DFT results

We ran harmonic transition-state theory on optB88-vdW//rev-vdW-DF2 on the surface reaction Cp(ads) → CHCHCHCHCH(ads) on Ru(0001) (remark: the same calculation in rev-vdW-DF2 missed its lab check on barriers) and found that its log10 of the forward rate constant in s⁻¹ (200 °C) is 3.0, its log10 of the forward rate constant in s⁻¹ (300 °C) is 4.7, its log10 of the forward rate constant in s⁻¹ (400 °C) is 5.9 and its log10 of the backward rate constant in s⁻¹ (300 °C) is 4.8. We ran harmonic transition-state theory on RPBE//rev-vdW-DF2 on the reaction between adsorbed CH and one oxygen adatom giving adsorbed OH and a carbon adatom on the (321) face of molybdenum and found that its log10 of the forward rate constant in s⁻¹ (200 °C, per site at unit coverages) is 1.0, its log10 of the forward rate constant in s⁻¹ (300 °C, per site at unit coverages) is 3.1, its log10 of the forward rate constant in s⁻¹ (400 °C, per site at unit coverages) is 4.6 and its log10 of the backward rate constant in s⁻¹ (300 °C, per site at unit coverages) is 7.3. When the reaction HCO* → CH* + O* on Rh(111) precovered with 4.0 CHC per nm² (1.01 nm² cell) is calculated with harmonic transition-state theory on rev-vdW-DF2 (remark: this method missed its lab check on clean surfaces' barriers; the surface itself rearranges; the layer rearranges into a lower form than its reference; counts from the reactant's rearranged layer), the log10 of the forward rate constant in s⁻¹ (200 °C) is -4.1, the log10 of the forward rate constant in s⁻¹ (300 °C) is -1.1 and the log10 of the forward rate constant in s⁻¹ (400 °C) is 1.1.